Q: What does TASK give for MgSnSi2Sb4 [I-4]?
A: The computed E_gap is 0.0 eV.

Q: What does HISS give for Ba2SeH2 [No. 139] (under biaxial strain of +1% in the (100) plane, other dimensions fixed)?
A: The computed E_gap is 3.2 eV.

Q: What does DD-r2SCANH give for InGaP2 [No. 156] (at p = 0.5 GPa)?
A: The computed E_gap is 1.5 eV.
Measurements on InGaP2 (phase not stated) find a band gap of 1.83 eV (p-type layer in tandem cell).

Task: estimate the AM05 result for Cd3Se2S [No. 36].
Answer: computed E_gap 0.8 eV